Simulation summary

The reaction N-H* + Ru(tmm)(CO)3 → N-Ru(CO)3(tmm·H)* (Ru(tmm)(CO)3 = tricarbonyl(trimethylenemethane)ruthenium) at a full inhibitor layer of butyltrihydroxysilane (bound by Si(nBu)(OH)3 + NH2* → SiC4H11O3* + NH3; 3.4 per nm²), less one molecule per cell, on amorphous Si₃N₄ with 4.3×10¹⁴ cm⁻² NH₂ and 4.3×10¹⁴ cm⁻² NH (1.16 nm² supercell, gas pressure 10 Pa) was studied in transition-state theory on HSE06-D3(BJ)//r2SCAN+rVV10 (remark: not checked against measurements; its edge-sharing tetrahedra may be unusually reactive; one patch of a glass that a learned potential made; the reference layer relaxed to a lower form; the slab has a lower form; with estimated vibrations), where its log10 k_fwd (k_fwd in s⁻¹, adsorbed reactant) at 250 °C equals -6.9.

Within r2SCAN+rVV10//rev-vdW-DF2, MoO₂(C₂H₅)F adsorbed on the Mo (110) facet (remark: the same calculation in rev-vdW-DF2 missed its lab check; some starts fell apart, so it may be short-lived) is found to have a formation energy with Mo(s), CH₄(g), HF(g), H₂O(g) and H₂(g) as reference species of -2.73 eV.

Within transition-state theory on r2SCAN+rVV10, the reaction Ru(tmm)(CO)3 → Ru(tmm)(CO)2* + CO (Ru(tmm)(CO)3 = tricarbonyl(trimethylenemethane)ruthenium) at a full inhibitor layer of acetic acid (bound by AcOH + OH* → C2H3O2* + H2O; 4.5 per nm²), less one molecule per cell, on hydroxylated monoclinic ZrO₂ (1̄11) surface with a bridging OH density of 4.5 nm⁻² (1.33 nm² supercell, gas pressure 10 Pa) (remark: not checked against measurements; no saddle was found; the products lie above the transition state; with estimated vibrations) is found to have a log10 of the reaction probability per impingement at T = 250 °C of -15.0.

A Zn atom (bonded to 4 O at 1.90 to 2.07 Å) in amorphous In-Ga-Zn-O (In:Ga:Zn = 1:1:4) (defect-free quenched configuration #4) was studied in r2SCAN with semicore states (remark: such values missed their lab check; a learned potential made the glass), where its QCC C_Q for Zn-67 equals -25.2 MHz.

the gas-phase dissociative ionization e⁻ + ZnMe(NSi2H6) → Zn(NSi2H6)⁺ + CH3 + 2 e⁻ was studied in B2GP-PLYP-D3(BJ)//ωB97X-D3(BJ) (remark: not checked against measurements), where its 0 K thermochemical threshold energy equals 11.28 eV.

V_O + S near the interface of a-HfO₂ on a-InGaZn₄O₇ (0.6 Å from interface 1 on the amorphous InGaZn₄O₇ side) was studied in DFT-r2SCAN (remark: one site in one model; a nearby site is lower; a lower state of another sort isn't counted; includes a wider rearrangement of the stack; a lower structure may be missing; not checked against measurements), where its passivation reaction energy (negative if exothermic) exchanging atoms with orthorhombic S8 (Fermi level at mid-gap of amorphous InGaZn4O7) equals -0.18 eV and its ΔE for passivation by H₂S with H₂ released, negative if exothermic, EF at mid-gap of a-InGaZn₄O₇ equals 0.10 eV.

Within DFT-r2SCAN, an In atom (bonded to 6 O; 3.49 Å from the defect) at interstitial H (charge +1; as a hydroxyl; nearest metals Ga at 2.5 Å, Ga at 2.6 Å, Ga at 2.6 Å, In at 2.8 Å and In at 2.9 Å) in a-InGaO (In:Ga = 2:1) (remark: such values missed their lab check, which had only other elements; a learned potential made the glass) is found to have an indium-115 quadrupolar coupling C_Q of -156 MHz and an asymmetry ηQ of the quadrupole coupling tensor of 0.54.

Within DFT-r2SCAN, a silver interstitial (Agᵢ) in sinoite (Si₂ON₂) is found to have a Bader charge of the Ag atom in charge state +1 of 0.62 e and a Bader charge of the Ag atom in charge state -1 of -0.30 e.

Random substitution of ruthenium by phosphorus in Ru [No. 194] (6.2 defects per 100 lattice sites) was studied in DFT-PBEsol, where its g(EF), electronic density of states per atom at the Fermi level equals 0.80 states/(eV atom).

the reaction H2* → 2 H* on Al/Sc-terminated Al3Sc(111) precovered with 13.8 N per nm² (lateral cell area: 1.16 nm²) was studied in rev-vdW-DF2 (remark: not checked against measurements; the surface itself rearranges; the layer rearranges into a lower form than its reference; the layer is metastable), where its ΔEr (each adsorbed species calculated separately) equals -1.50 eV.

Within PBE0-D3(BJ)//ωB97X-D3(BJ), the gas-phase dissociative electron attachment e⁻ + GaMe2(OAc) → GaMe2⁻ + OAc (remark: not checked against measurements) is found to have a 0 K thermochemical threshold energy of 3.90 eV.

Within r2SCAN+rVV10, an isolated Mo adatom on one Ir layer pseudomorphic with Cu(111) (remark: the added element's arrangement is assumed) is found to have a shortest distance to an Ir atom at the most stable adsorption site of 2.34 angstrom, a zad − z_top(clean) at the lowest-energy site of 2.44 angstrom, a net Bader charge at the lowest-energy adsorption site of 0.79 e and an absolute value of the Hirshfeld-projected spin moment on the adatom, most stable site of 0.00 μ_B.